First-principles data

With HSE06 on r2SCAN geometries, we obtain for an O atom (bonded to 1 In, 2 Ga and 1 Zn at 1.89 to 2.22 Å) in a-InGaZnO4 obtained at a quenching rate of 3 K ps⁻¹ (defect-free, melt-quenched sample 2) (remark: such values missed their lab check; a learned potential made the glass) a C_Q(¹⁷O) of -1.97 MHz.

With r2SCAN-D4//PBE0-D3(BJ), we obtain for the gas-phase reaction InCl(OiPr)2 → InCl(OiPr) + OiPr (remark: not checked against measurements) a bond strength as the dissociation enthalpy at T = 298 K of 269.9 kJ mol⁻¹.

Calculations on one triplet O2 molecule in hydrogenated amorphous silicon carbide (SiC:H) with 42% H (modelled as Si40C44H60) (at one cell's bottleneck, in a ring of 9 Si and 9 C atoms, centred 1.66 Å from the nearest atom of the undisturbed glass, closest contact O to H 1.87 Å) with PBE0-D3(BJ) on r2SCAN+rVV10 geometries (remark: not checked against measurements; the glass is a bond-switching model; the search can miss sites where the gas takes an electron or reacts) yield a permeation barrier (highest point on the lowest-barrier path through the glass, relative to the free gas) of 1.68 eV and an activation energy for diffusion, from the most stable site to the top of the easiest path through the glass of 1.66 eV.

Calculations on a single Au vacancy on AuAl(10-1) (P21/m phase, Al/Au termination) (ideal bulk cut, most stable termination, unit cell with β = 92°) with RPBE + transition-state theory with r2SCAN vibrations (remark: the same calculation in r2SCAN missed its lab check on pure metals' adatoms; a lower path may exist; this ideal face wouldn't be stable in equilibrium) yield a log10 of the defect diffusivity perpendicular to [010] in cm²/s at 300 °C of -8.1, a log10 surface mass diffusivity δD [cm³/s], stoichiometric crystal, across [010], 100 °C of -28.5, a log10 surface mass diffusivity δD [cm³/s], stoichiometric crystal, across [010], 300 °C of -21.9 and a log10 surface mass diffusivity δD [cm³/s], stoichiometric crystal, across [010], 400 °C of -20.0.

Calculations on dicarbonyl(methylcyclopentadienyl)(nitrosyl)molybdenum adsorbed on bare ruthenium(0001) (1.01 nm² supercell) with transition-state theory on rev-vdW-DF2//r2SCAN+rVV10 (remark: this method missed its lab check on desorption) yield an Arrhenius parameter Ea of molecular desorption at 250 °C of 4.27 eV, a log10 k_des (k_des in s⁻¹) for desorption of the intact molecule at 150 °C of -29.6, a log10 k_des (k_des in s⁻¹) for desorption of the intact molecule at 250 °C of -19.8, a log10 k_des (k_des in s⁻¹) for desorption of the intact molecule at 350 °C of -13.3 and a log10 k_des (k_des in s⁻¹) for desorption of the intact molecule at 450 °C of -8.5.

Calculations on the reaction Rh(acac)(CO)2(g) + 27/2 O3(g) → Rh(s) + 7 CO2(g) + 27/2 O2(g) + 7/2 H2O(g) (acac: acetylacetonate) with ωB97M(2) with measured sublimation enthalpies (remark: the same calculation in ωB97M-V missed its lab check) yield an enthalpy of reaction at 298 K of -54.92 eV.

Calculations on the band of the symmetric Ti-O stretch of O bonded to three Ti (mixed with the motion of the slab's own bonds; the 2nd highest in wavenumber of 3 such; 11 modes per cell) on TiN(111), with a full layer of O in the places of the next N (cell area 0.9 nm²) with GGA-PBEsol (remark: not checked against measurements; an idealized termination) yield an IR intensity per cell with the field normal to the surface of 0.0 km/mol.

With r2SCAN+rVV10//rev-vdW-DF2, we obtain for the bond scission step c-[C(CH2)CCHCHCH]* → c-[C(CH2)CCCHCH]* + H* on the Sc/Si termination of ScSi(010) (lattice constants c < a < b) (remark: not checked against measurements) an energy change of the surface reaction, each species adsorbed on its own of 0.16 eV.

Calculations on a vacancy of O in HfO2 in Pca21 (on the O site with 4 Hf neighbours at a mean 2.18 Å, net spin 0 μB at charge +2 and 1 μB at charge +1, in a metastable form at charge +1) with r2SCAN + one-dimensional multiphonon theory with HSE06 coupling (remark: from an extrapolated curve; other routes probably dominate; near or past the s-wave limit, so it only shows fast capture; such values missed their lab check badly, and real capture can be far faster) yield an electron capture cross section by direct multiphonon emission at 300 K for the defect in charge state +2 of 2.7e-14 cm².

Calculations on the surface reaction Zn(C2H5)2(ads) + MoO2F2(ads) → Zn(C2H5)2F(ads) + MoO2F(ads) on Mo(110) with harmonic transition-state theory on optB88-vdW//rev-vdW-DF2 (remark: the same calculation in rev-vdW-DF2 missed its lab check on barriers; a bond is so stretched that an adsorbate may be little more than its pieces; a lower path, on which other bonds change too, may exist; only an estimate, as no saddle converged) yield a base-10 logarithm of the per-site reverse rate constant in s⁻¹ at 300 °C and unit coverages of 6.8.

Calculations on the reaction SiH2Cl* → SiH* + HCl(g) (elimination from an adsorbed fragment; the group's Cl leaves with one of its own H atoms) at two bonded surface atoms (Ge-SiH2Cl and Ge-H) on otherwise H-terminated Ge(110) (1.36 nm² surface cell) with transition-state theory on ωB97M-V//r2SCAN+rVV10 with a CCSD(T) cluster correction (remark: not checked against measurements; the products lie above the transition state) yield a lg(k/s⁻¹) at 300 °C of -13.9, a lg(k/s⁻¹) at 400 °C of -9.9 and a lg(k/s⁻¹) at 500 °C of -6.9.

Calculations on an In atom (in CH3In; bonded to C, and to 2 Si of the surface) of reacted InMe3 (split into CH3In (on Si) and 2 × CH3 (on Si)) on bare Si(100), with buckled dimers (p(2×2)) (coverage 0.85 per nm²) with r2SCAN+rVV10 (remark: other products may be lower) yield an internuclear distance of the indium-carbon bond of 2.17 Å, a length of the shortest bond from indium to surface silicon of 2.65 Å, a largest In(adsorbate)–Si(surface) bond distance of 2.66 Å and a height relative to the topmost heavy atom of the surface before adsorption of 1.4 Å.

Calculations on HfCl4 on amorphous SiO2 with 4.1 Si-CH3 groups/nm² (coverage 0.69 per nm², reacted: split into HfCl3 (on O) and Cl (on Si), 1 Hf-Cl bond opened) with ωB97M-V//r2SCAN+rVV10 (remark: not checked against measurements; one small patch, and a learned potential made the glass; other products may be lower) yield a reactive adsorption energy relative to the gas-phase molecule (negative = exothermic) of -1.42 eV.

Calculations on [Y(C6H5O7)(H2O)5] dissolved in water (dodecahedral, singlet, ligand bound by 1 alcohol OH and 2 carboxyl O, protonated at coordinated alcohol O; ligand, in any protonation state: citrate) with ωB97M-V/SMD//B3LYP-D4 with no outer waters yield an IAO partial charge of Y of 1.42 e, an intrinsic atomic orbital charge on the citrate ligand of -2.23 e, an average net charge per water ligand from IAO population analysis of 0.16 e and a most positive IAO partial charge among the hydrogen atoms of 0.434 e.

With r²SCAN, we obtain for LuAgSn in P-62m (r2SCAN structure) a ballistic conductance per unit area across the (0001) plane of 0.135 ×10¹⁵ S/m², a ballistic conductance per unit area across the (10-10) plane of 0.0822 ×10¹⁵ S/m², a ballistic conductance per unit area across the (11-20) plane of 0.0799 ×10¹⁵ S/m² and a ballistic conductance per unit area across the (10-11) plane of 0.124 ×10¹⁵ S/m².

With r²SCAN, we obtain for silicon dangling bond with two Si neighbors and one O neighbor, near the interface between Si(001) and Al2O3 (0.6 Å into the Si from interface 1, the upper (001) face of Si against Al2O3, total charge 0, reaction: Si• + HCl → Si-Cl + H) (remark: one path at one site in one model; the released atom ends up bonded, not free; the products have a lower arrangement; only H's modes are counted; not checked against measurements) a forward-barrier shift from zero-point motion with hydrogen of -0.125 eV, a zero-point energy contribution to the forward reaction barrier for deuterium of -0.088 eV, a zero-point energy correction to the reverse barrier for hydrogen of -0.091 eV, a zero-point contribution to the barrier of the back reaction with deuterium of -0.065 eV, a ZPE(final state) − ZPE(initial state), H isotope of -0.034 eV and a ΔE_ZPE (reaction, D) of -0.024 eV.

Calculations on monoclinic (P21/c) Hf0.5Zr0.5O2 with Al on 6.25% of the cation sites and W on 3.12% of the cation sites (stress-free, one quasi-random Zr15Hf14Al2WO64 cell) with r²SCAN (remark: not checked against measurements) yield a shortest pseudocubic lattice parameter of 5.110 Å, an intermediate edge length of the pseudocubic cell of 5.146 Å and a largest pseudocubic lattice parameter of 5.329 Å.

With harmonic transition-state theory on RPBE//rev-vdW-DF2, we obtain for the dissociation step *WO(OH)Cl2 → *WOCl2 + *OH on the (110) facet of W (remark: further bonds break past the saddle) a log10(k1/s⁻¹), forward step, T = 200 °C of 2.0, a log10(k1/s⁻¹), forward step, T = 300 °C of 3.8, a log10(k1/s⁻¹), forward step, T = 400 °C of 5.0 and a base-10 logarithm of the per-site reverse rate constant in s⁻¹ at 300 °C and unit coverages of 3.9.

Calculations on gaseous C2HF5 (name: pentafluoroethane) with binary-encounter-Bethe (BEB) theory on Hartree-Fock orbitals with an ωB97M-V threshold (remark: its ionization threshold is unsure) yield a maximum total electron-impact ionization cross section of 7.67 Å².

With PBE0-D3(BJ)//ωB97X-D3(BJ), we obtain for the gas-phase dissociative ionization e⁻ + ZnCl2(SMe2) → ZnCl2⁺ + Me2S + 2 e⁻ (remark: not checked against measurements) a thermochemical threshold at 0 K of 12.25 eV.

With transition-state theory on rev-vdW-DF2//r2SCAN+rVV10, we obtain for butylphosphonic acid adsorbed on amorphous TiO2 with 4.1 OH per nm² (1.46 nm² cell, gas at 10 Pa) (remark: not checked against measurements; one patch of a glass that a learned potential made) a log10(θ) at adsorption-desorption equilibrium for the intact molecule, 250 °C, reactions ignored of 0.0.

Calculations on the cleavage of the Ge–H bond in the Ge(SiH3)(OH)2–H cluster model of SiGe by OH⁻ in aqueous solution (3 additional explicit water molecules, 1 M etchant, associative mechanism) with LC-ωPBE-D3(BJ)/SMD//B3LYP-D4 (remark: this method missed its lab check) yield a complexation free energy at 25 °C (reactant complex minus separated reactants) of 20.4 kJ mol⁻¹, a first transition-state free energy with respect to infinitely separated reactants (germanium–oxygen bond formation and hydrogen transfer, 25 °C) of 33.7 kJ mol⁻¹, a G(first intermediate, adduct) − G(separated reactants) at 25 °C of 31.8 kJ mol⁻¹, a Gibbs free energy change ΔG on going from the separated reactants to the second TS (Ge–H scission) at 25 °C of 96.1 kJ mol⁻¹, a free energy of intermediate 2, with the bond cleaved and a new group on the centre, relative to the isolated reactants at 25 °C of 89.5 kJ mol⁻¹ and a free energy of the third activated complex (H transfer) relative to the sum of the individual reactant free energies at 25 °C of 94.1 kJ mol⁻¹.

Calculations on polar orthorhombic (Pca21) Hf0.5Zr0.5O2 with La on 6.25% of the cation sites, Ge on 3.12% of the cation sites and compensating vacancies on 1.56% of the O sites (stress-free, one quasi-random Zr15Hf14La2GeO63 cell, lowest unconstrained path found for polarization reversal in 32 formula units) with HSE06 on r2SCAN+rVV10 geometries yield a theoretical energy band gap (at the transition state) of 5.44 eV.

With a collision-limit estimate on CCSD(T)//PBE0-D3(BJ), we obtain for the gas-phase reaction MgCpCl → MgCp + Cl (remark: not checked against measurements) a log10 of the upper limit to the high-pressure-limit rate constant (s⁻¹) at 200 °C of -35.2, a log10 of the upper limit to the high-pressure-limit rate constant (s⁻¹) at 300 °C of -26.1 and a log10 of the upper limit to the high-pressure-limit rate constant (s⁻¹) at 400 °C of -19.8.